trigonal Ni<sub>4</sub>Be<sub>3</sub>Si<sub>3</sub> (P-3m1) by DFT (PBEsol) => volume 10.9 Å^3/atom
L21 ScPd<sub>2</sub>Al by DFT (PBEsol) => resistivity of a square wire of width 8 nm at room temperature 27.5 uOhm cm
monoclinic GaSe (P2/m) by r²SCAN+rVV10 => mass per unit volume 4.82 g cm⁻³, energy relative to competing phases 84 meV per atom, cohesive energy E<sub>c</sub> 3.46 eV per atom [lab value: GaSe (phase not stated): density 5.03 g/cm³ (298 K)]
rutile MgF<sub>2</sub> (P4<sub>2</sub>/mnm), temperature: 300 by PET-MAD => BTE-calculated κ<sub>latt</sub> in the direction of easiest heat flow at room temperature (ML interatomic potential) 29.57 W m⁻¹ K⁻¹, lowest directional lattice thermal conductivity at room temperature from the Boltzmann transport equation with a machine-learning interatomic potential 19.03 W m⁻¹ K⁻¹, ratio of maximum to minimum directional lattice thermal conductivity at room temperature from the Boltzmann transport equation with a machine learning interatomic potential 1.55, mean lattice contribution to the thermal conductivity at room temperature with all elements monoisotopic (Boltzmann equation, machine-learnt potential) 22.90 W m⁻¹ K⁻¹, average phonon linewidth-to-frequency ratio at room temperature from the Boltzmann transport equation with a machine-learned interatomic potential 1.1 %, phonon mean free path at which the normalized cumulative κ<sub>L</sub> reaches 0.5 (BTE with an MLFF, T = 300 K) 15.2 nm